DFT results

crystal  case  functional  remark  intrinsic-atomic-orbital (IAO) charge of C (ground state) [e]
4H-SiC/SiO2 heterostructure formed on the polar faces  C atom (bonded to 3 Si at 1.85 to 1.87 Å; 2.3 Å from the defect's centre; 3.9 Å into the 4H-SiC from the interface at the Si face (0001) of 4H-SiC) at a Si vacancy with added 3 H (charge 0; spin moment 1 μB; 3.1 Å into the 4H-SiC from the interface at the Si face (0001) of 4H-SiC) in a stack  HSE06  one small model of the interface  -0.85